At the r2SCAN on HSE06 geometries level, an oxygen divacancy (V_O–V_O) in α-Al2O3 (charge -1, spin 1/2, about Ci symmetry, nucleus: O with 4 Al at 1.84 to 1.99 Å, 3.97 Å from the atom with the most spin, mean of 2 alike) shows a ¹⁷O nuclear quadrupole coupling e²Qq/h of 2.42 MHz and a net unpaired spin inside the atomic Voronoi polyhedron of 0.024 electrons. At the r2SCAN on HSE06 geometries level, a B-on-Si substitution paired with H in an interstitial position (B_Si–H_i) in α-quartz SiO2 (charge +1, spin 1/2, about C1 symmetry, nucleus: O with 1 B at 1.37 Å and 1 Si at 1.63 Å, 2.38 Å from the atom with the most spin) (remark: HSE06, which gave the structure, may spread the hole too far) shows a ¹⁷O nuclear quadrupole coupling e²Qq/h of -6.03 MHz and a net unpaired spin inside the atomic Voronoi polyhedron of 0.043 electrons. At the HSE06 level, an O-site vacancy (V_O) in zircon-type ZrSiO4 (charge -1, spin 1/2, about Cs symmetry, nucleus: O with 1 Si at 1.63 Å and 2 Zr at 2.14 to 2.26 Å, 3.98 Å from the atom with the most spin, mean of 2 alike) (remark: the sign means little, as η is near 1) shows a ¹⁷O nuclear quadrupole coupling e²Qq/h of -2.70 MHz and a η of 0.95. According to r2SCAN on HSE06 geometries, a F-on-O substitution paired with a Ga-site vacancy (F_O–V_Ga) in monoclinic Ga2O3 (charge -1, spin 1/2, on the Ga site with 4 O at a mean 1.84 Å and the O site with 3 Ga at a mean 1.91 Å, about Cs symmetry, nucleus: O with 2 Ga at 1.97 to 1.98 Å, with the most spin) has a ¹⁷O nuclear quadrupole coupling e²Qq/h of -13.7 MHz and a net unpaired spin inside the atomic Voronoi polyhedron of 0.886 electrons. At the r2SCAN on HSE06 geometries level, a Ti-site vacancy (V_Ti) in anatase TiO2 (I4_1/amd) (charge -1, spin 1/2, about Cs symmetry, nucleus: O with 1 O at 1.31 Å and 2 Ti at 2.01 to 2.23 Å, 1.31 Å from the atom with the most spin) (remark: this charge is never the stable one; the state is in doubt) shows a ¹⁷O nuclear quadrupole coupling e²Qq/h of -12.9 MHz and a net unpaired spin inside the atomic Voronoi polyhedron of 0.420 electrons. According to DD-PBE0 on HSE06 geometries, Mg on Hf's site next to a vacancy of O in monoclinic HfO2 (P21/c) (charge +1, spin 1/2, on the O site with 3 Hf at a mean 2.08 Å, about C1 symmetry, nucleus: O with 3 Hf at 2.04 to 2.17 Å, 2.58 Å from the atom with the most spin) (remark: this charge is never the stable one; the sign means little, as η is near 1) has a ¹⁷O nuclear quadrupole coupling e²Qq/h of 1.51 MHz. According to r2SCAN on HSE06 geometries, N on O's site next to Si on Ga's site in InGaZnO4 (P2/m) (Ga and Zn ordered in rows, charge +1, spin 1/2, on the O site with 2 Ga and 2 Zn at a mean 2.03 Å, about C1 symmetry, nucleus: O with 1 Ga at 1.85 Å and 2 Zn at 1.95 to 1.96 Å, 2.67 Å from the atom with the most spin) has a ¹⁷O nuclear quadrupole coupling e²Qq/h of 3.40 MHz and a net unpaired spin inside the atomic Voronoi polyhedron of 0.068 electrons. At the r2SCAN on HSE06 geometries level, As on Zr's site in monoclinic ZrO2 (P21/c) (charge -2, spin 1/2, about C1 symmetry, nucleus: O with 3 Zr at 2.06 to 2.16 Å, 2.97 Å from the atom with the most spin) (remark: this charge is never the stable one) shows a ¹⁷O nuclear quadrupole coupling e²Qq/h of 0.76 MHz and a net unpaired spin inside the atomic Voronoi polyhedron of 0.019 electrons. According to r2SCAN on HSE06 geometries, a vacancy of O in Si2N2O (Cmc21) (charge +1, spin 1/2, about Cs symmetry, nucleus: O with 2 Si at 1.62 to 1.63 Å, 3.62 Å from the atom with the most spin, mean of 2 alike) (remark: this charge is never the stable one) has a ¹⁷O nuclear quadrupole coupling e²Qq/h of -5.14 MHz and a net unpaired spin inside the atomic Voronoi polyhedron of 0.003 electrons. According to r2SCAN on HSE06 geometries, interstitial O in MgO (Fm-3m) (charge +1, spin 1/2, about C2h symmetry, nucleus: O with 6 Mg at 2.09 to 2.17 Å, 2.43 Å from the atom with the most spin, mean of 2 alike) has a ¹⁷O nuclear quadrupole coupling e²Qq/h of -0.33 MHz and a net unpaired spin inside the atomic Voronoi polyhedron of 0.057 electrons.